{"formula": "MnFeCo2", "sg": "Fm-3m, no. 225", "xc": "r2SCAN", "density [g/cm³]": 8.27, "energy relative to competing phases [meV atom⁻¹]": 19, "energy of cohesion [eV/atom]": 4.52, "density of states at the Fermi level [per eV per atom]": 0.38}
{"formula": "Y2GeAs3", "sg": "P-3m1, no. 164", "xc": "r2SCAN", "density [g/cm³]": 5.61, "energy relative to competing phases [meV atom⁻¹]": 265, "energy of cohesion [eV/atom]": 4.42, "density of states at the Fermi level [per eV per atom]": 0.61}
{"formula": "In3B4", "sg": "C2/m, no. 12", "xc": "r2SCAN", "density [g/cm³]": 5.56, "energy of cohesion [eV/atom]": 4.51, "density of states at the Fermi level [per eV per atom]": 0.07}
{"formula": "Fe3O4 (ferrosoferric oxide)", "sg": "C2/m, no. 12", "xc": "r2SCAN+U", "density [g/cm³]": 5.02, "energy relative to competing phases [meV atom⁻¹]": 36, "expt.": "Fe3O4 (inverse spinel, Fd-3m): density 5.2 g/cm³"}
{"formula": "W7Ge3", "sg": "P4/nmm, no. 129", "case": "no spin", "xc": "r2SCAN", "density [g/cm³]": 16.16, "energy of cohesion [eV/atom]": 6.67, "density of states at the Fermi level [per eV per atom]": 0.312}
{"formula": "ZnAl2GeSe6", "sg": "P2, no. 3", "xc": "r2SCAN+rVV10", "density [g/cm³]": 4.51, "energy of cohesion [eV/atom]": 3.70}
{"formula": "Sn4Ge11O8", "sg": "P1, no. 1", "case": "no spin", "xc": "r2SCAN+rVV10", "density [g/cm³]": 6.18, "energy of cohesion [eV/atom]": 4.31, "density of states at the Fermi level [per eV per atom]": 0.202}
{"formula": "V3CrRu6Zn2", "sg": "P-3m1", "xc": "r2SCAN", "density [g/cm³]": 9.85, "energy relative to competing phases [meV atom⁻¹]": 17, "energy of cohesion [eV/atom]": 5.12, "density of states at the Fermi level [per eV per atom]": 0.55}
{"formula": "SrY2ZnO5", "sg": "P63/mmc, no. 194", "xc": "r2SCAN", "density [g/cm³]": 4.74, "energy relative to competing phases [meV atom⁻¹]": 187, "energy of cohesion [eV/atom]": 5.85}
{"formula": "MnCoNiSi", "sg": "F-43m", "xc": "r2SCAN", "density [g/cm³]": 7.30, "energy of cohesion [eV/atom]": 4.78, "density of states at the Fermi level [per eV per atom]": 0.339}
{"formula": "ZrNbO4", "sg": "P-1, no. 2", "xc": "r2SCAN", "density [g/cm³]": 6.02, "energy relative to competing phases [meV atom⁻¹]": 43, "energy of cohesion [eV/atom]": 7.14, "density of states at the Fermi level [per eV per atom]": 0.08}
{"formula": "CuCrTiO4", "sg": "P-1, no. 2", "xc": "r2SCAN+U", "density [g/cm³]": 4.52, "energy relative to competing phases [meV atom⁻¹]": 45}